Simulation summary

* NiPdAs (space group P-62m): r²SCAN+rVV10 shear elastic modulus 29 GPa, E 82.4 GPa
* Ni2YB2C (space group I4/mmm): r²SCAN shear elastic modulus 82 GPa, E 215 GPa
* AuSiP (space group R3m): r²SCAN shear elastic modulus 43 GPa, E 110 GPa
* ZnCo2Sc (space group Fm-3m): r²SCAN shear elastic modulus 63 GPa, E 157 GPa